[GGA-PBEsol] β-Nb2C (P-31m), +2.25% shear strain between [11-20] and [1-100]: DOS within ~0.2 eV of E_F = 0.439 states/eV per atom, E_strained − E_unstrained = 2.875 meV per atom, shear stress component = 2.893 GPa
[r2SCAN meta-GGA] HfTiPt10 (C2/m): density ρ = 19.38 g/cm^3, avg. NN distance r_NN = 2.737 Å, cell parameter a = 7.844 Å, lattice parameter b = 8.006 Å, c lattice constant = 6.256 Å, conventional-cell β = 108.2 deg